Simulation summary

According to isotropic Eliashberg theory in r2SCAN, hexagonal LiMg2Al2B10 [P6/mmm] has a Tc (iso. Eliashberg, r2SCAN) of 2.0 K.